Calculated properties

## TlTaOBr2Cl2 (space group C2)
r2SCAN + SOC results
energy separation of the spin-split valence bands: 0.00 meV
CB spin splitting: 1 meV

## PtScTaO6 (space group P4_2nm)
DFT-r2SCAN results
hull distance: 53 meV atom⁻¹
crystal binding energy relative to isolated atoms: 6.33 eV atom⁻¹
calculated density: 8.25 g/cm3
formation energy per atom including spin-orbit coupling: -2.488 eV atom⁻¹